orthorhombic VTe5 in Cmcm, orthorhombic | BEEF-vdW (remark: doubtful) | spin polarization near E_F 45.59 %
cubic Al6CuAg in Fm-3m, cubic, Cu-site Mn, 1 out of 4 | DFT-PBEsol (remark: doubtful) | spin polarization near E_F -3.10 %